First-principles data

Within LDA, monoclinic Sn2Bi2Te2S3 (space group Cm) (remark: doubtful: the cell and its end members may not have kept one structure) is found to have an energy of mixing from Sn2Bi2Te5 and Sn2Bi2S5 in the Cm structure of 36.52 meV/atom.